First-principles data

Task: estimate the r2SCAN + spin-orbit coupling result for hole transport in Zn4O3S (I-42m, no. 121).
Answer: Seebeck coefficient (1e+18 cm⁻³ doping, 600 K) 766 uV/K, Seebeck coefficient (1e+19 cm⁻³ doping, 600 K) 568 uV/K, Seebeck coefficient (1e+20 cm⁻³ doping, 600 K) 371 uV/K and Seebeck coefficient (1e+21 cm⁻³ doping, 600 K) 185 uV/K

Task: estimate the r2SCAN+U result for Rb2LiVCl6 (C2/m, no. 12).
Answer: energy above the hull (EAH) 0.0 meV/atom and mass per unit volume 2.92 g/cc

Q: What does HSE06 + spin-orbit coupling give for hole transport in cubic perovskite cesium cadmium trichloride?
A: The maximum PF/τ at 300 K is 28 ×10¹⁰ W/(m K² s), the maximum PF/τ at 600 K is 48 ×10¹⁰ W/(m K² s) and the maximum PF/τ at 900 K is 65 ×10¹⁰ W/(m K² s).

Q: What does r2SCAN + spin-orbit coupling give for hole transport in AuRhS2 (R-3m, no. 166) (remark: The undoped crystal's own electrons and holes change the coefficient by 10 μV/K or more up to 10¹⁸ per cm³ at 600 K and up to 10¹⁹ at 900 K, and the second set's often at heavier doping and lower temperature too. Those values, of which some even have their sign reversed, hang on the gap, and on giving electrons and holes the same relaxation time. r2SCAN usually makes a gap too narrow. HSE06 gives these bands a gap of 1.53 eV)?
A: The Seebeck coefficient (1e+18 cm⁻³ doping, 600 K) is 730 uV/K, the Seebeck coefficient (1e+19 cm⁻³ doping, 600 K) is 549 uV/K, the Seebeck coefficient (1e+20 cm⁻³ doping, 600 K) is 351 uV/K and the Seebeck coefficient (1e+21 cm⁻³ doping, 600 K) is 155 uV/K.

Q: What does r2SCAN meta-GGA give for MgSeO3 (magnesium selenite) (Pnma, no. 62)?
A: The high-frequency dielectric constant is 3.54, the phonon contribution to the static permittivity is 5.81, the refraction index is 1.88, the optical birefringence is 0.149, the reflectivity below the band gap is 0.093 and the electronic part of the polarisability (α_el) is 6.22 Å³ per formula unit.

Q: What does r2SCAN+rVV10 give for Ag2MnGaSe4 (I-4, no. 82)?
A: The Ag-projected mean phonon frequency is 81 cm-1, the Mn-projected mean phonon frequency is 176 cm-1, the Ga-projected mean phonon frequency is 167 cm-1 and the Se-projected mean phonon frequency is 145 cm-1.

Task: estimate the r2SCAN meta-GGA result for Sc2O2Te (I4/mmm).
Answer: centre of the most intense infrared absorption band 393 cm-1, IR intensity of the most intense mode 3956 km/mol, total infrared absorption intensity 6304 km/mol and max. polar LO freq. 602 cm-1

Q: What does r2SCAN meta-GGA give for M'-yttrium orthotantalate (P2/c, no. 13)?
A: The Y-projected mean phonon frequency is 188 cm-1, the Ta-projected mean phonon frequency is 186 cm-1 and the O-projected mean phonon frequency is 457 cm-1.